According to HSE12s, Bi2AuAgCaBa (space group C2/m) (remark: doubtful: it includes the strain energy of another functional's geometry) has an energy of mixing from BaCaAu2Bi2 and BaCaAg2Bi2 in the P-3m1 structure of 5.887 meV/atom.